DFT results

rock-salt MgO, Hg dopant on a Mg site, lowest-energy configuration for each charge state by DFT-r2SCAN (remark: not checked against measurements) -> relaxation volume in charge state 0 12.4 Å3, rate of change of formation energy with (001) in-plane biaxial tensile strain at charge 0 -179 meV/%, ∂E$_{form}$/∂ε for [110] uniaxial loading with free lateral relaxation, tensile strain positive, charge 0 -85 meV/%
HfSiO$_4$ [I4$_1$/amd], complex formed by an O vacancy and an O vacancy, lowest-energy configuration for each charge state by DFT-HSE06 (remark: not checked against measurements) -> relaxation volume in charge state +1 with the Fermi level at the valence band maximum -3.0 Å3, charge-state +1 relaxation volume, Fermi level pinned to the conduction band edge 1.0 Å3
Re [P6$_3$/mmc], Re vacancy (V$_{Re}$) diffusion, diffusion of the material's own atoms by DFT-r2SCAN -> ground-state relaxation volume -4.7 Å3, defect relaxation volume in the saddle-point configuration -2.9 Å3
wurtzite AlN, As dopant on an Al site, lowest-energy configuration for each charge state by DFT-r2SCAN (remark: not checked against measurements) -> relaxation volume in charge state 0 7.5 Å3, rate of change of formation energy with (001) in-plane biaxial tensile strain at charge 0 -20 meV/%, ∂E$_{form}$/∂ε for [100] uniaxial loading with free lateral relaxation, tensile strain positive, charge 0 -7 meV/%
monoclinic ZrO$_2$ [P2$_1$/c], complex formed by a Ge dopant on a Zr site and the O self-interstitial, lowest-energy configuration for each charge state by DFT-r2SCAN (remark: not checked against measurements) -> relaxation volume in charge state 0 9.0 Å3, rate of change of formation energy with (001) in-plane biaxial tensile strain at charge 0 10 meV/%, ∂E$_{form}$/∂ε for [100] uniaxial loading with free lateral relaxation, tensile strain positive, charge 0 8 meV/%
Rh [Fm-3m], He interstitial, competing low-energy geometry, He–Rh coordination number 4, d(He–nearest ideal Rh site) = 1.65 Å by DFT-r2SCAN (remark: rough, from a coarse k-mesh) -> Ω$_{rel}$ 8.5 Å3
bixbyite Y$_2$O$_3$, complex formed by the O self-interstitial and the O self-interstitial, lowest-energy configuration for each charge state by DFT-HSE06 (remark: not checked against measurements) -> relaxation volume in charge state +1 with the Fermi level at the valence band maximum 17.5 Å3, charge-state +1 relaxation volume, Fermi level pinned to the conduction band edge 22.1 Å3
wurtzite GaN [P63mc], P on N's site next to a vacancy of Ga, in its lowest form at each charge by DFT-r2SCAN (remark: not checked against measurements) -> relaxation volume in charge state -3 with the Fermi level at the valence band maximum 11.7 Å3, charge-state -3 relaxation volume, Fermi level pinned to the conduction band edge -5.4 Å3, strain derivative of the defect formation energy, dE_f/dε, for biaxial tension in the (001) plane, q = -3, E$_F$ at the VBM -119 meV/%, strain sensitivity of the defect formation energy under [100] uniaxial tensile stress, signed minimum over orientations (q = -3, Fermi level at VBM) -58 meV/%, maximum strain derivative of the defect formation energy over orientations, uniaxial tension along [100], charge state -3, Fermi level at the VBM -31 meV/%